First-principles data

Within PBEsol, Fe2 Mn1 Ni5 Pt2 in P4/mmm, #123 is found to have an average DOS within approximately ±0.2 eV of the Fermi level of 1.282 states/eV per atom, a spin polarisation near the Fermi level of -24.51 % and a largest atomic spin magnetic moment of 3.142 μ_B. PdCu4 in P42/m (+2.4% biaxial strain in the (001) plane) was studied in PET-MAD-S 1.6 (machine-learned potential), where its strain energy equals 4.102 meV atom⁻¹ and its average in-plane normal stress (+ tensile, − compressive) equals 2.104 GPa.